Pb$_2$Si$_5$Ge$_5$ (Pm, monoclinic), superlattice, 1/1 stacking by r2SCAN → average nearest-neighbor distance around Ge (CN = 4) 2.497 angstrom, average nearest-neighbor distance around Si (CN = 4) 2.457 angstrom